SOGGA predicts that a tetragonal BeZnGe₂As₄(100) slab (space group I4̄) (11.0 Å thin film) has an ionisation energy of 5.0 eV.